interstitial O in a stack of amorphous HfO2 and amorphous SiO2 between TiN(001) electrodes with 1.7 more O per nm² (10.9 Å from the electrode's outer plane at interface 2 (with the amorphous SiO2) and 0.1 Å from the boundary between the oxides, in the amorphous HfO2, 8.6×10¹³ per cm²) was studied in HSE (remark: one site in one model; the defect moves or rebonds away from this site; includes a wider rearrangement of the stack; a lone defect's would differ; only one void was searched; not checked against measurements), where its defect formation energy for electrons exchanged with the electrode Fermi level, with respect to O2 molecules equals -3.90 eV.
the N site occupied by C in a stack of amorphous HfO2 between two TiN(001) contacts (in the electrode's outer plane at interface 1, at a site bonded to 5 Ti, 8.6×10¹³ per cm²) was studied in r²SCAN (remark: one site in one model; not checked against measurements), where its energy of formation with respect to graphite and isolated N2 molecules, with the Fermi level set by the electrode equals 2.15 eV.
Within LAK, interstitial-type Cl defect in an electrode/dielectric/electrode stack of Ru(0001) and amorphous Al2O3 (2.0 Å from the electrode's outer plane at interface 1, 10.5×10¹³ per cm²) (remark: one site in one model; not checked against measurements) is found to have a defect formation energy for electrons exchanged with the electrode Fermi level, with respect to Cl2 molecules of -2.46 eV.
Within r²SCAN, the C_O substitutional defect in the Mo(110)/m-HfO2(010)/Mo(110) heterostructure (9.8 Å from the electrode's outer plane at interface 1, in the monoclinic HfO2, at a site bonded to 3 Hf, 9.4×10¹³ per cm²) (remark: one site in one model; a lone defect's would differ; not checked against measurements) is found to have an energy of formation with respect to graphite and isolated O2 molecules, with the Fermi level set by the electrode of 7.93 eV.